First-principles data

According to PBE, the (1 0 0) tetragonal Ge2IrNiPd2 surface (P4/nmm, no. 129) (t_film = 3.7 Å) has an average DOS within approximately ±0.2 eV of the Fermi level of 0.717 states/eV per atom.